DFT results

1. monoclinic PtCu2Al4 (space group C2/m): HSE calculated band gap 0.00 eV
2. tetragonal Mo4Ru5Al (space group P4/mmm), +0.75% shear strain between [100] and [001]: r²SCAN calculated band gap 0.00 eV
3. tetragonal CoFeAl (space group I4mm): r2SCAN-L calculated band gap 0.00 eV
4. InB6Sb7 (space group R3): GGA-PBEsol calculated band gap 0.61 eV
5. orthorhombic Ti5Pb (space group Cmmm): PBEsol+DMFT calculated band gap 0.00 eV
6. Cs2RbFeF6 (space group I4/m), spins ferromagnetic: LDA+U calculated band gap 2.99 eV
7. monoclinic Al2TeS4 (space group C2/m), +4.5% shear strain between [010] and [100]: DSH calculated band gap 2.91 eV
8. Pd3Au2Ga2 (space group C2/m), -1% uniaxial strain along [001]: r²SCAN calculated band gap 0.00 eV
9. orthorhombic WAu3 (space group Pmmn): TPSS calculated band gap 0.00 eV
10. orthorhombic BeCd2Te3 (space group Cmc21), on the lattice of BeHg2Te3: r²SCAN calculated band gap 1.88 eV
11. In2GaYN4 (space group Amm2): HSE calculated band gap 1.27 eV
12. monoclinic C6F4I2 (space group P21/c), -2% biaxial strain in the (001) plane: HSE06+D3 calculated band gap 4.06 eV
13. monoclinic In4GaP2As3 (space group Cm): r²SCAN calculated band gap 0.42 eV
14. C14H12Cl6Si2 (space group P-1), +1.5% biaxial strain in the (001) plane, other dimensions held: B3LYP calculated band gap 5.60 eV
15. PbCdSnS3 (space group P3m1): r²SCAN calculated band gap 0.63 eV
16. double perovskite Ba2UZnO6: DSH calculated band gap 4.89 eV